{"formula": "decomposition of adsorbed CH3CO to adsorbed CH3 and adsorbed CO on the W(110) surface", "xc": "rev-vdW-DF2", "C···C distance in the TS, breaking bond [Å]": 2.17, "modulus of the imaginary harmonic frequency of the transition structure on a rigid slab [cm⁻¹]": 477, "net charge on the adsorbate at the saddle point (Bader partitioning) [e]": -1.36, "zero-point energy correction to the forward activation energy [eV]": -0.10}
{"formula": "Mo(110) surface with a 1/2 ML (2×1) oxygen overlayer in threefold sites", "case": "Mo atom (bonded to 5 Cl) of intact adsorbed MoCl5, at a coverage of 0.89/nm²", "xc": "r2SCAN ΔSCF on r2SCAN+rVV10 geometries", "remark": "its lab check passed, but had no case like this; partly dissociated, with a bond stretched by over 18%; at best metastable, as a reacted form is lower; about the mean of a spin-split line; less sure for a transition metal in a compound", "Mo 3d5/2 core-level binding energy relative to EF (calibrated against one experimental peak) [eV]": 228.98, "XPS chemical shift of Mo 3d5/2 from the substrate component [eV]": 1.08, "initial-state Mo 3d5/2 chemical shift referenced to the substrate signal [eV]": 1.44, "relaxation contribution to the Mo 3d5/2 chemical shift with respect to the substrate peak [eV]": -0.36}
{"formula": "β-gallium oxide", "case": "complex formed by a nitrogen dopant on an oxygen site and a hydrogen interstitial defect, ground-state configuration in each charge state", "xc": "HSE06", "remark": "not checked against measurements", "relaxation volume in charge state 0 [Å^3]": 3.1, "biaxial strain coefficient of the formation energy, (001) plane, tensile strain positive, charge state q = 0 [meV/%]": -32, "strain derivative of the defect formation energy under uniaxial tension along [100], charge state 0 [meV/%]": 5}
{"formula": "β-phase ZrF4(100) with a single added ZrF4 unit", "case": "reaction Zr* + 4 F* + TMEDA(g) → ZrF4(TMEDA)(g) (TMEDA = tetramethylethylenediamine) at the added Zr atom (originally bonded to 6 F), A = 1.54 nm² per surface cell", "xc": "r2SCAN+rVV10", "remark": "not checked against measurements", "overall reaction energy, normalized per atom removed [eV]": -0.01}
{"formula": "diamond-cubic Ge", "sg": "Fd-3m", "case": "Ir on Ge's site", "xc": "HSE06", "remark": "an unsure finite-size correction; spin-orbit coupling matters here, and is left out; less sure for a partly filled d or f shell; this method missed its lab check", "ε(+1/0) − Ev [eV]": 0.12, "Ec − ε(+1/0) [eV]": 0.64, "ε(0/-1) − Ev [eV]": 0.40, "Ec − ε(0/-1) [eV]": 0.36}
{"formula": "a-In-Ga-O (cation ratio In:Ga = 2:1)", "case": "In atom (bonded to 5 O; to 6 O without the defect; 2.82 Å from the defect) at interstitial H (charge +1; as a hydroxyl; nearest metals Ga at 2.5 Å, Ga at 2.6 Å, Ga at 2.6 Å, In at 2.8 Å and In at 2.9 Å)", "xc": "r2SCAN", "remark": "not checked against measurements; a learned potential made the glass; without the cell's charged background, about 0.2 eV higher per unit of positive charge; with the core hole its sign may differ", "initial-state In 1s binding energy relative to the average for indium in the defect-free film [eV]": -0.04, "initial-state In 1s core-level shift (CLS) from the same atom's binding energy in the pristine structure [eV]": 0.09}
{"formula": "short-circuited thin-film capacitor of (001)-oriented P4mm BaTiO3 contacted by the RuO2 planes of two SrRuO3(001) electrodes", "case": "film: 13 cation layers, termination: BaO, electrodes: SrRuO3 (cubic perovskite) strained to the film, model: abrupt single-domain", "xc": "r2SCAN+rVV10", "remark": "not checked against measurements; sensitive to spin", "electric flux density D at mid-thickness of the film [μC/cm2]": 13.6}
{"formula": "rock-salt titanium carbide", "case": "oxygen dopant on a carbon site", "xc": "PBEsol", "remark": "not checked against measurements", "V_rel [Å^3]": -0.6, "dE_f/dε for biaxial strain in the (001) plane, tension positive [meV/%]": 16, "slope of defect formation energy vs. axial tensile strain, uniaxial stress in the [100] direction [meV/%]": 7}
{"formula": "a-In–Ga–Zn–O with cation ratio In:Ga:Zn = 2:2:1", "case": "Ga atom (bonded to 4 O; 3.09 Å from the defect) at interstitial H (charge -1; as a hydroxyl; nearest metals Zn at 2.4 Å, In at 2.7 Å, In at 2.8 Å, Ga at 2.9 Å and In at 3.1 Å)", "xc": "r2SCAN", "remark": "such values missed their lab check; a learned potential made the glass; metals trap two of the electrons, and in HSE06 such forms are almost never as stable as charge +1", "NQCC C_Q for Ga-71 [MHz]": 19.2, "asymmetry parameter η of the electric field gradient tensor": 0.54}
{"formula": "the reaction SiH3Cl* → SiH3* + Cl* on Si-terminated NiSi2(111) precovered with 3.3 (EtCp) per nm²", "case": "1.54 nm² cell", "xc": "rev-vdW-DF2", "remark": "this method missed its lab check on clean surfaces' barriers; the layer rearranges into a lower form than its reference; the layer has a lower arrangement that the search missed; the barrier may be too high, as the path starts above the reactants' lowest state; the surface itself rearranges; the search may have missed a lower arrangement of the layer", "reverse activation barrier from the separately adsorbed products [eV]": 1.50}
{"formula": "gaseous Zr(CF3)Cl3", "case": "name: trichloro(trifluoromethyl)zirconium", "xc": "ωB97X-D3(BJ)", "Zr Hirshfeld charge [e]": 0.66, "Hirshfeld charge on the CF₃ group [e]": -0.22, "Hirshfeld charge q(Cl) per atom [e]": -0.14}
{"formula": "adsorbed H2S on 4H-SiC(0001):OH with every surface Si site bearing one OH", "case": "undissociated, 1.02 molecules/nm²", "xc": "RPBE-D3//r2SCAN+rVV10", "remark": "not checked against measurements; an idealized termination", "energy of adsorption, negative when adsorption is favorable [eV]": -0.21}